Computed values

* OH-terminated amorphous Al2O3 (7.2 OH nm⁻²), Mo(CO)6 adsorbed on a full inhibitor layer of bis(dimethylamino)dimethylsilane (bound by SiMe2(NMe2)2 + H* → SiC4H12N* + C2H7N; 1.8 per nm²), less one molecule per cell,, 1.11 nm² supercell, gas pressure 10 Pa: transition-state theory on r2SCAN+rVV10 (remark: not checked against measurements; one patch of a glass that a learned potential made; the slab has a lower form; with estimated vibrations) log10 of the equilibrium fractional coverage of the molecular (non-dissociated) precursor state at 250 °C, ignoring its reactions -5.8
* OH-terminated amorphous SiO2 (4.1 OH nm⁻²), tricarbonyl(trimethylenemethane)ruthenium adsorbed on a full inhibitor layer of benzotriazole (bound by benzotriazole + OH* → C6H4N3* + H2O; 2.1 per nm²), less one molecule per cell,, 1.45 nm² supercell, gas pressure 10 Pa: transition-state theory on ωB97M-V//r2SCAN+rVV10 (remark: not checked against measurements; one patch of a glass that a learned potential made; the reference layer relaxed to a lower form; the slab has a lower form; with estimated vibrations) log10 of the equilibrium fractional coverage of the molecular (non-dissociated) precursor state at 250 °C, ignoring its reactions -6.8
* pristine Cu(111), (cyclopentadienyl)trimethoxohafnium adsorbed, 0.88 nm² supercell, gas pressure 10 Pa: transition-state theory on rev-vdW-DF2//r2SCAN+rVV10 (remark: this method missed its lab check on desorption) log10 of the equilibrium fractional coverage of the molecular (non-dissociated) precursor state at 250 °C, ignoring its reactions -8.9
* OH-terminated amorphous Ta2O5 (4.7 OH nm⁻²), bis(ethylcyclopentadienyl)ruthenium adsorbed on a full inhibitor layer of butanethiol (bound by BuSH + OH* → C4H9S* + H2O; 3.1 per nm²), 1.27 nm² supercell, gas pressure 10 Pa: transition-state theory on ωB97M-V//r2SCAN+rVV10 (remark: not checked against measurements; one patch of a glass that a learned potential made; the slab has a lower form; with estimated vibrations) log10 of the equilibrium fractional coverage of the molecular (non-dissociated) precursor state at 250 °C, ignoring its reactions -5.6
* clean TiN(100), MoO2Cl2 adsorbed on a full inhibitor layer of 1,2,4-triazole (bound by triazole → C2H2N3* + ½ H2; 5.6 per nm²), 1.78 nm² supercell, gas pressure 10 Pa: transition-state theory on optB88-vdW//r2SCAN+rVV10 (remark: not checked against measurements; with estimated vibrations) log10 of the equilibrium fractional coverage of the molecular (non-dissociated) precursor state at 400 °C, ignoring its reactions -8.0
* bare C54-phase TiSi2(001), tricarbonyl(trimethylenemethane)ruthenium adsorbed on a full inhibitor layer of (dimethylamino)trimethylsilane (bound by SiMe3(NMe2) → SiC3H9* + C2H6N*; 1.3 per nm²), less one molecule per cell,, 1.57 nm² supercell, gas pressure 10 Pa: transition-state theory on r2SCAN+rVV10 (remark: not checked against measurements; the adsorbed molecule has taken so much charge that it has all but reacted; the slab has a lower form; with estimated vibrations) log10 of the equilibrium fractional coverage of the molecular (non-dissociated) precursor state at 250 °C, ignoring its reactions 0.0
* bare Ru(0001), H2O adsorbed on a full inhibitor layer of ethanol (bound by EtOH → C2H5O* + ½ H2; 5.7 per nm²), 1.57 nm² cell, gas at 10 Pa: transition-state theory on rev-vdW-DF2//r2SCAN+rVV10 (remark: r2SCAN+rVV10 missed its lab check on layers' densities and losses; includes a rearrangement of the surface) log10 of the equilibrium fractional coverage of the molecular (non-dissociated) precursor state at 250 °C, ignoring its reactions -8.3
* a-Si3N4 surface bearing 4.3 NH2 groups and 4.3 NH groups per nm², methoxytrimethylsilane adsorbed, 1.16 nm² supercell, gas pressure 10 Pa: transition-state theory on ωB97M-V//r2SCAN+rVV10 (remark: not checked against measurements; one patch of a glass that a learned potential made; the slab has a lower form) log10 of the equilibrium fractional coverage of the molecular (non-dissociated) precursor state at 250 °C, ignoring its reactions -6.4
* pristine W(110), tris(cyclopentadienyl)lanthanum adsorbed, 1.13 nm² supercell, gas pressure 10 Pa: transition-state theory on rev-vdW-DF2//r2SCAN+rVV10 (remark: this method missed its lab check on desorption; crowded by its periodic images; the adsorbed molecule has a nearly broken bond) log10 of the equilibrium fractional coverage of the molecular (non-dissociated) precursor state at 250 °C, ignoring its reactions 0.0
* pristine Mo(110), MoCl5 adsorbed on a full inhibitor layer of acetone (bound by acetone → C3H5O* + ½ H2; 4.6 per nm²), less one molecule per cell,, 1.54 nm² supercell, gas pressure 10 Pa: transition-state theory on r2SCAN+rVV10 (remark: not checked against measurements; the inhibitors move aside, over an unknown barrier; with estimated vibrations) log10 of the equilibrium fractional coverage of the molecular (non-dissociated) precursor state at 400 °C, ignoring its reactions 0.0
* OH-terminated amorphous HfO2 (6.7 OH nm⁻²), butylamine adsorbed, 1.19 nm² supercell, gas pressure 10 Pa: transition-state theory on rev-vdW-DF2//r2SCAN+rVV10 (remark: not checked against measurements; one patch of a glass that a learned potential made) log10 of the equilibrium fractional coverage of the molecular (non-dissociated) precursor state at 250 °C, ignoring its reactions -2.5
* OH-terminated amorphous TiO2 (4.1 OH nm⁻²), tetrakis(dimethylamido)hafnium adsorbed on a full inhibitor layer of butylphosphonic acid (bound by BuPO3H2 + OH* → PC4H10O3* + H2O; 3.4 per nm²), less one molecule per cell,, 1.46 nm² supercell, gas pressure 10 Pa: transition-state theory on HSE06-D3(BJ)//r2SCAN+rVV10 (remark: not checked against measurements; a better pose may have been missed; one patch of a glass that a learned potential made; the adsorbed precursor has a lower state, perhaps behind a barrier; the reference layer relaxed to a lower form; with estimated vibrations) log10 of the equilibrium fractional coverage of the molecular (non-dissociated) precursor state at 250 °C, ignoring its reactions -12.9
* hydroxylated ZrO2(-111) in the monoclinic phase, with 4.5 bridging OH/nm², HfCl4 adsorbed on a full inhibitor layer of acetylacetone (enol) (bound by Hacac + OH* → C5H7O2* + H2O; 3.0 per nm²), less one molecule per cell,, 1.33 nm² supercell, gas pressure 10 Pa: transition-state theory on optB88-vdW//r2SCAN+rVV10 (remark: not checked against measurements; the reference layer relaxed to a lower form; with estimated vibrations) log10 of the equilibrium fractional coverage of the molecular (non-dissociated) precursor state at 250 °C, ignoring its reactions 0.0
* Si(100)(2×1) saturated with one OH/H pair per dimer (all OH on one side of the row), Mo(CO)6 adsorbed, 1.18 nm² supercell, gas pressure 10 Pa: transition-state theory on ωB97M-V//r2SCAN+rVV10 (remark: not checked against measurements) log10 of the equilibrium fractional coverage of the molecular (non-dissociated) precursor state at 250 °C, ignoring its reactions -8.3